1. MoSi$_2$/AlGaSb$_2$(001) Schottky junction: r2SCAN interfacial energy 1.92 J m-2
2. NiSi/Ga$_2$AsP(001) Schottky junction: r2SCAN interfacial energy 1.43 J m-2
3. Nb/ZnS(001) Schottky junction: r2SCAN interfacial energy -0.588 J m-2
4. Gd/GaSb(001) Schottky junction: r2SCAN interfacial energy -2.78 J m-2
5. NbSi$_2$/CdS(10$\bar{1}$0) Schottky junction: r2SCAN interfacial energy 1.51 J m-2
6. W/AlSb(110) Schottky junction: r2SCAN interfacial energy 1.69 J m-2
7. In/Ge(110) Schottky junction: r2SCAN interfacial energy 0.405 J m-2
8. Ru2Si on Cd2SeTe(110): r2SCAN interfacial energy 1.33 J m-2
9. Ta/InP(110) Schottky junction: r2SCAN interfacial energy -0.501 J m-2
10. Ir/GaSb(110) Schottky junction: r2SCAN interfacial energy 0.797 J m-2
11. Pt/GaSb(110) Schottky junction: r2SCAN interfacial energy -1.54 J m-2
12. V/Ge(110) Schottky junction: r2SCAN interfacial energy 0.170 J m-2
13. Co2Si on Ga2AsP(110): r2SCAN interfacial energy 1.52 J m-2
14. Al/Cd$_2$SeTe(001) Schottky junction: r2SCAN interfacial energy 0.670 J m-2
15. NiSi$_2$/InAs(110) Schottky junction: r2SCAN interfacial energy 1.02 J m-2